DFT results

- PbWS2Te2 [P3m1]: GGA-PBE density of electronic states g(E) within roughly 0.2 eV on either side of the Fermi level 0.578 states/eV per atom
- Ga₂Zr₃ [P4/mbm, #127], on the lattice of Nb3Ga2: DFT-LDA density of electronic states g(E) within roughly 0.2 eV on either side of the Fermi level 0.937 states/eV per atom
- CuPb₂Zr [P4/nmm, #129]: GGA-PBEsol density of electronic states g(E) within roughly 0.2 eV on either side of the Fermi level 0.496 states/eV per atom
- CrHfN₃V [P3m1, #156], at 4.5 GPa: GGA-PBE (remark: doubtful: the cell's symmetry or starting geometry may have kept it from a lower structure) density of electronic states g(E) within roughly 0.2 eV on either side of the Fermi level 0.455 states/eV per atom
- Sr2HfTaO6 [I4/m]: optB88-vdW density of electronic states g(E) within roughly 0.2 eV on either side of the Fermi level 0.218 states/eV per atom
- CoNi₃Si₄ [R3, #146], -2% biaxial strain in the (0001) plane: DFT-LDA density of electronic states g(E) within roughly 0.2 eV on either side of the Fermi level 0.311 states/eV per atom
- BGaSb₂ [P6̄m2, #187]: GGA-PBE density of electronic states g(E) within roughly 0.2 eV on either side of the Fermi level 0.436 states/eV per atom, Fermi-surface average of v_F 8.253 10⁵ m/s
- Ga2CuSn [Pmm2]: GGA-PBEsol density of electronic states g(E) within roughly 0.2 eV on either side of the Fermi level 0.315 states/eV per atom
- PtSe [P6₃/mmc, #194]: DFT-LDA density of electronic states g(E) within roughly 0.2 eV on either side of the Fermi level 0.550 states/eV per atom
- MoP₃TaW [P3m1, #156], +4.5% uniaxial strain along [0001]: GGA-PBEsol (remark: doubtful: the k-mesh, or the interpolation on it, may be too coarse) density of electronic states g(E) within roughly 0.2 eV on either side of the Fermi level 0.423 states/eV per atom
- Ge₅Mo₃Sn₂ [I4̄m2, #119]: GGA-PBEsol density of electronic states g(E) within roughly 0.2 eV on either side of the Fermi level 0.803 states/eV per atom
- PtS₄Ta [P2/m, #10]: optB88-vdW density of electronic states g(E) within roughly 0.2 eV on either side of the Fermi level 0.568 states/eV per atom
- STaTe [P6̄m2, #187]: DFT-LDA density of electronic states g(E) within roughly 0.2 eV on either side of the Fermi level 1.105 states/eV per atom
- Bi₂S₃Sb [P3̄m1, #164]: GGA-PBEsol density of electronic states g(E) within roughly 0.2 eV on either side of the Fermi level 0.503 states/eV per atom
- In2CN [P4/mmm]: r2SCAN+SOC density of electronic states g(E) within roughly 0.2 eV on either side of the Fermi level 0.457 states/eV per atom, Fermi-surface average of v_F 5.024 10⁵ m/s
- InAlBi2 [Pmm2], on the lattice of InAlSb2: RPBE density of electronic states g(E) within roughly 0.2 eV on either side of the Fermi level 0.432 states/eV per atom, Fermi-surface average of v_F 9.540 10⁵ m/s
- Co₂NiSi₄Ti₂ [P3m1, #156], -1.5% biaxial strain in the (11-20) plane: GGA-PBEsol density of electronic states g(E) within roughly 0.2 eV on either side of the Fermi level 0.603 states/eV per atom, E_strained − E_unstrained 5.193 meV per atom, ⟨σ_∥⟩ (tension positive) -3.450 GPa
- AgCo₂Cu₂ [C2/m, #12], +2% uniaxial strain along [001]: WC density of electronic states g(E) within roughly 0.2 eV on either side of the Fermi level 0.918 states/eV per atom, spin polarisation near the Fermi level -65.71 %, largest on-site spin moment 1.653 μ_B
- NbHfO4 [Cmmm], on the lattice of NbTiO4: GGA-PBE density of electronic states g(E) within roughly 0.2 eV on either side of the Fermi level 0.383 states/eV per atom
- GeNi₂PdSi₄ [Pm, #6], on the lattice of PtPdNi2Si4: GGA-PBE density of electronic states g(E) within roughly 0.2 eV on either side of the Fermi level 0.396 states/eV per atom
- NiO, 2D sheet: WC density of electronic states g(E) within roughly 0.2 eV on either side of the Fermi level 0.693 states/eV per atom, spin polarisation near the Fermi level -37.75 %, largest on-site spin moment 0.847 μ_B
- SeTeZr [P6̄m2, #187]: PBE+D3(BJ) density of electronic states g(E) within roughly 0.2 eV on either side of the Fermi level 0.423 states/eV per atom
- Ru3Co2 [P-3m1]: LDA (VWN) density of electronic states g(E) within roughly 0.2 eV on either side of the Fermi level 1.549 states/eV per atom, spin polarisation near the Fermi level -24.72 %, largest on-site spin moment 0.722 μ_B
- Nb₃Zn [Pmm2, #25]: GGA-PBE density of electronic states g(E) within roughly 0.2 eV on either side of the Fermi level 0.948 states/eV per atom